Formula; Symmetry; Case; Theory; Remark; Result
EuNiGe3; I4mm; (100) surface, 6.4 Å film; DFT (PBEsol); -; "mean nearest-neighbour (NN) spacing 2.481 Å; height difference between the highest and lowest nuclei in the film 4.474 Å; minimum nearest-neighbour distance 2.265 Å"
Sc2STe2; Cm; free-standing 2D crystal, 1 layer; r2SCAN+D3(BJ); -; "mean nearest-neighbour (NN) spacing 2.712 Å; thickness between the outermost atoms 7.268 Å; lattice parameter a 3.733 Å; b lattice parameter 14.51 Å"
Ga3N2P (100); Imm2; 8.5 Å film; HSE06 hybrid DFT; -; "mean nearest-neighbour (NN) spacing 1.983 Å; height difference between the highest and lowest nuclei in the film 7.806 Å; minimum nearest-neighbour distance 1.856 Å"
HfNb2VN4 (11-20); P3m1; 5.9 Å film; r2SCAN meta-GGA; -; "mean nearest-neighbour (NN) spacing 2.056 Å; height difference between the highest and lowest nuclei in the film 4.600 Å; minimum nearest-neighbour distance 1.925 Å"
GaBr2 (gallium dibromide); -; (001)-cut slab, about 10 Å thick, with Cl for the outermost Br; rev-vdW-DF2; -; "mean nearest-neighbour (NN) spacing 2.431 Å; thickness between the outermost atoms 8.788 Å; minimum distance d_min from a substitution site to any atom in the rest of the slab 2.200 Å"
TiMoSi4 (001); C2/m; 21.2 Å film; r2SCAN meta-GGA; -; "mean nearest-neighbour (NN) spacing 2.469 Å; height difference between the highest and lowest nuclei in the film 19.71 Å; minimum nearest-neighbour distance 2.388 Å"
La2SnO (001); P4/nmm; 9.2 Å film; r2SCAN meta-GGA; -; "mean nearest-neighbour (NN) spacing 2.620 Å; height difference between the highest and lowest nuclei in the film 6.177 Å; minimum nearest-neighbour distance 2.283 Å"
ZrCu2In; Fm-3m; (110) surface, 9.0 Å film; r2SCAN meta-GGA; -; "mean nearest-neighbour (NN) spacing 2.721 Å; height difference between the highest and lowest nuclei in the film 7.103 Å; minimum nearest-neighbour distance 2.678 Å"
IrCo (10-11); R-3m; 9.1 Å film; r2SCAN meta-GGA; doubtful: the cells may differ in a second way, such as a distortion that only some of them made, so their differences needn't come from the stated change; "mean nearest-neighbour (NN) spacing 2.478 Å; height difference between the highest and lowest nuclei in the film 8.008 Å; minimum nearest-neighbour distance 2.405 Å"
Pd6CuAs (100); I4/mmm; 10.1 Å film; r2SCAN meta-GGA; -; "mean nearest-neighbour (NN) spacing 2.582 Å; height difference between the highest and lowest nuclei in the film 8.626 Å; minimum nearest-neighbour distance 2.433 Å"
GdPt2Si2 (100); P4/nmm; 8.3 Å film; DFT (PBEsol); -; "mean nearest-neighbour (NN) spacing 2.517 Å; height difference between the highest and lowest nuclei in the film 6.521 Å; minimum nearest-neighbour distance 2.356 Å"
MnPt2Cu6 (100); C2/m; 5.3 Å film; DFT (PBEsol); not the ground state; "mean nearest-neighbour (NN) spacing 2.508 Å; height difference between the highest and lowest nuclei in the film 4.497 Å; minimum nearest-neighbour distance 2.485 Å"